When rhombohedral CaMgSc4O8 (R3m, no. 160) is calculated with HSE06 hybrid DFT, the calculated widest DOS gap near the Fermi level EF is 5.674 eV and the calculated energy separation between the highest filled and lowest empty states is 5.674 eV.